Calculated properties

When the gas-phase reaction Fe(CO)3 → Fe(CO)2 + CO is calculated with r²SCAN-D4//PBE0-D3(BJ) (remark: this method missed its lab check), the bond strength as the dissociation enthalpy at T = 298 K is 183.7 kJ/mol. When SiH2Cl* → SiHCl* + H* on W(110) is calculated with rev-vdW-DF2, the Si-H bond length in the transition state (breaking bond) is 2.18 Å, the abs(ν_imag) at the TS, rigid slab is 434 cm-1 and the net Bader charge on the adsorbate in the activated complex is -0.64 e. We ran r²SCAN with HSE06 band edges on Al_C in 4H-SiC (Wyckoff 2b site, 4-fold coordinated by Si, mean neighbour distance 1.88 Å) (remark: a lower state may be missing; a charge may not be stable; the host's gap may be too narrow; this method missed its lab check) and found that its trap level Et − Ev (2+/+) is 0.88 eV and its trap depth Ec − Et (2+/+) is 2.26 eV. When gaseous BCl2(StBu) (name: (tert-butanethiolato)dichloroborane) is calculated with ωB97X-D3(BJ), the minimum B–Cl distance between central atom and ligand is 1.753 Å, the longest centre–ligand distance r_max(B–Cl) is 1.758 Å, the distance between the boron and sulfur atoms is 1.773 Å, the Cl-B-Cl bond angle is 117 °, the Cl-B-S bond angle (min.) is 115 ° and the θ_max(Cl–B–S) is 128 °.